Computed values

Crystal, Case, Method, Remark, Result
hydroxyl-covered (0001) face of alpha-Al2O3 with 15.3 bridged OH groups/nm², "band of the rock of CH3 bonded to Si (mixed with the bend of OH bonded to two Al; the highest in wavenumber of 3 such; 3 modes per cell) at the reacting site after the step O-H* + SiMe3Cl → O-SiMe3* + HCl, 1.4 nm² supercell", rev-vdW-DF2, such values missed their lab check in r2SCAN+rVV10; the product may have lower forms, harmonic vibrational frequency (intensity-weighted average) 817 cm-1
gaseous ZrI2⁺, "doublet, cation of: zirconium diiodide", ωB97X-D3(BJ), -, "vibrational wavenumber in the harmonic approximation (mode 1 out of 3, lowest first) 55 cm-1; vibrational wavenumber in the harmonic approximation (mode 2 out of 3, lowest first) 272 cm-1; vibrational wavenumber in the harmonic approximation (mode 3 out of 3, lowest first) 311 cm-1"